Simulation summary

monoclinic Bi2(SO4)3 (bismuth(III) sulfate) (C2/c), p-type transport / r2SCAN + SOC / thermoelectric power at 900 K and a carrier density of 1e+18 cm⁻³ 814 μV K⁻¹ / thermoelectric power at 900 K and a carrier density of 1e+19 cm⁻³ 615 μV K⁻¹ / thermoelectric power at 900 K and a carrier density of 1e+20 cm⁻³ 417 μV K⁻¹ / thermoelectric power at 900 K and a carrier density of 1e+21 cm⁻³ 216 μV K⁻¹